HISS run on BaCdBiF, (100) slab, about 9 Å thick (on the ordered crystal's own axes), with P for the outermost Bi finished: computed Eg (direct) = 1.101 eV
BEEF-vdW run on Pd7CuP2 (space group I4/mmm), (100) surface, 3.9 Å film finished: workfunction = 4.91 eV
HSE06 hybrid DFT run on YbNi2P2 (space group I4/mmm), (100) surface plane, 5.8 Å film finished: workfunction = 3.91 eV
HSE06 hybrid DFT run on Au5Ag4Zn (space group P4/mmm) (remark: doubtful: it includes the strain energy of another functional's geometry) finished: formation energy = -0.10 eV atom⁻¹
r2SCAN+rVV10+SOC run on Ba2MgS2I2 (space group I4/mmm), (100) surface plane, 9.9 Å film finished: CBM depth below vacuum = 2.22 eV
PET-OMat-S (machine-learned potential) run on MgCo4Ga3 (space group R-3m), (11-20) surface plane, 8.1 Å film finished: surface energy per unit area = 1.53 J m⁻²
HSE06 hybrid DFT run on Ta2NbIn2Se6 (space group R32) finished: computed electronic band gap = 0.00 eV
r2SCAN+D3(BJ) run on Sn5Ge9Si2 (space group Cm) finished: N(E) within ~0.4 eV of EF = 0.075 states/eV per atom